Calculated properties

When a neutral Ga-on-Sb antisite (next to 2 Al and 2 Ga) in Ga3AlSb4 in C2221 (32-atom cell) is calculated with r2SCAN+D3(BJ)-ATM (remark: doubtful: the moment doesn't fit the electron count, so bands are partly filled on this k-mesh), the net spin magnetisation per cell is 0.887 Bohr magnetons and the highest spin magnetic moment among all atomic sites is 0.109 Bohr magnetons. We ran r2SCAN+D3(BJ) on lead incorporated on the indium sublattice (Pb_In) (site 1 of 4) in Ga4In4Se7Te in Pm (sublattice concentration 1/8) (remark: doubtful) and found that its net spin magnetisation per cell is 0.185 Bohr magnetons and its highest spin magnetic moment among all atomic sites is 0.033 Bohr magnetons. We ran r2SCAN+rVV10 on Ga substituting for Si in Zn2SiO4-V in Imma (1 in 4) (remark: doubtful) and found that its net spin magnetisation per cell is 0.493 Bohr magnetons and its highest spin magnetic moment among all atomic sites is 0.086 Bohr magnetons. We ran mBEEF on a neutral cadmium self-interstitial (Cd_i) in Cd4SSe3 in Pm (32-atom supercell) and found that its net spin magnetisation per cell is 0.069 Bohr magnetons and its highest spin magnetic moment among all atomic sites is 0.016 Bohr magnetons. We ran r2SCAN on sulfur incorporated on the bromine sublattice (S_Br) (site 2 of 3) in Br6K2Te in P21/c (sublattice concentration 1/24) and found that its net spin magnetisation per cell is 1 Bohr magnetons and its highest spin magnetic moment among all atomic sites is 0.251 Bohr magnetons. When B substituting for S in Zr2PdS4 in I41/amd (1 in 16) is calculated with SOGGA (remark: doubtful: the moment doesn't fit the electron count, so bands are partly filled on this k-mesh), the net spin magnetisation per cell is 0.823 Bohr magnetons and the highest spin magnetic moment among all atomic sites is 0.097 Bohr magnetons. We ran LDA on palladium incorporated on the scandium sublattice (Pd_Sc) in wolframite-type O4ScTa in P2/c (sublattice concentration 1/4) and found that its net spin magnetisation per cell is 1 Bohr magnetons and its highest spin magnetic moment among all atomic sites is 0.538 Bohr magnetons. When antimony incorporated on the cadmium sublattice (Sb_Cd) (site 2 of 2) in Cd2HgSe6Zn3 in P3m1 (25% Sb doping) is calculated with r2SCAN (remark: doubtful), the net spin magnetisation per cell is 0.500 Bohr magnetons and the highest spin magnetic moment among all atomic sites is 0.143 Bohr magnetons.